perovskite GdScO3, -2% uniaxial strain along [001] | BEEF-vdW | theoretical band gap 3.30 eV
orthorhombic GeSe2 (space group No. 20), on the lattice of SiSe2 | DD-r2SCANH | theoretical band gap 2.38 eV [measured: unstrained GeSe2 (amorphous): optical gap = 2.2 eV (optical absorption)]
orthorhombic BaMg2Ge2 (space group No. 69) | DFT-HSE06 | theoretical band gap 0.00 eV
hexagonal AgCu6Ge (space group No. 187) | DFT-PBEsol | wavenumber of the lowest-lying optical phonon at the Brillouin zone centre (negative if imaginary) 93.32 1/cm | 300 K lattice-scattering resistivity in the basal plane 10.50 uOhm cm | phonon-limited resistivity along the c axis at 300 K 5.939 uOhm cm | electron-phonon coupling strength λ 0.295 | conduction-electron mean free path at 300 K 14.69 nm
orthorhombic MgHgBeS3 (space group No. 44), -1.5% biaxial strain in the (001) plane | r2SCAN+rVV10 | strain energy 2.320 meV per atom | mean biaxial stress (tension positive) -1.207 GPa
orthorhombic AgAlTe2 (space group No. 31) | SCAN+rVV10 | heat of formation -0.28 eV per atom
orthorhombic In3AlAsP3 (space group No. 25) | rev-vdW-DF2 | volume 25.6 Å^3/atom
LiRhSe2 (space group P-3m1) | DFT-PBEsol (remark: without LO-TO splitting) | ω_max(Γ) 307 1/cm
PbSi4C (space group Imm2), -1.2% uniaxial strain along [010] | DFT-PBEsol (remark: without LO-TO splitting) | ω_max(Γ) 641 1/cm
orthorhombic Ta5Cu (space group No. 65) | DFT-HSE06 | volume 17.1 Å^3/atom
tetragonal HfSnSe (space group No. 129) | r2SCAN+rVV10 | volume 21.5 Å^3/atom
Ga2Te5 (space group I4/m), +2.4% uniaxial strain along [001], other dimensions held | DFT-PBEsol | wavenumber of the lowest-lying optical phonon at the Brillouin zone centre (negative if imaginary) 58.12 1/cm
tetragonal BaWSe4 (space group No. 141), +2% biaxial strain in the (001) plane, other dimensions held | DFT-PBEsol (remark: doubtful) | static dielectric constant ε0 11.3
monoclinic BiRhI6 (space group No. 5), -1.5% uniaxial strain along [100] | rVV10 (remark: without LO-TO splitting) | ω_max(Γ) 188 1/cm
orthorhombic AlB3P2Sb2 (space group No. 35) | LAK (remark: doubtful: the gap is so narrow that the bands may be crossed or inverted) | theoretical minimum vertical band gap 0.146 eV
triclinic ordered MnAs3.5P0.5 (space group No. 1) | DFT-r2SCAN | highest Γ-point phonon frequency of the simulation cell 378.0 1/cm | mixing energy relative to MnP4 and MnAs4 in the P-1 structure 14.75 meV per atom
tetragonal MgSnN2 (space group No. 141) | DFT-r2SCAN (remark: doubtful) | harmonic mean of the directional hole effective masses 0.879 mₑ
tetragonal ordered Sc0.5Al0.5N (space group No. 115), at 2 GPa | DFT-r2SCAN (remark: without LO-TO splitting) | ω_max(Γ) 677 1/cm
Ba2AgP (space group R3m) | DFT-r2SCAN | volume 38.6 Å^3/atom
Sc8Zr2MgZn (space group I4/mmm) | DFT-r2SCAN (remark: without LO-TO splitting) | ω_max(Γ) 291 1/cm
B2 MnRh, +0.8% biaxial strain in the (110) plane | r2SCAN+rVV10 | density of states within about 0.2 eV of the Fermi energy 0.852 states/eV per atom | average electron speed at the Fermi level 3.907 10⁵ m/s | spin polarization ratio near the Fermi energy 68.68 % | largest local magnetic moment (spin contribution) 3.711 μB | strain energy 1.937 meV per atom | mean biaxial stress (tension positive) 2.718 GPa [measured: unstrained MnRh (tetragonal CuAu (L1_0) type, P4/mmm): ordered moment = 2.3 μB (for Mn, 77 K, neutron diffraction)]
NbIrCo2 (space group P4/mmm), -1.6% biaxial strain in the (110) plane | PET-OMat-S (machine-learned potential) | strain energy 11.21 meV per atom | mean biaxial stress (tension positive) -8.666 GPa
rhombohedral Ba3Be3As2PH3 (space group No. 146) | DFT-PBEsol | orientationally averaged electronic relative permittivity εr,∞ 9.656 | n∞ (orientational average) 3.107
tetragonal SrPb2SnO (space group No. 123) | DFT-r2SCAN (remark: doubtful: the cell and its end members may not have kept one structure) | mixing energy relative to Sr3SnO and Pb3SnO in the Pm-3m structure -92.76 meV per atom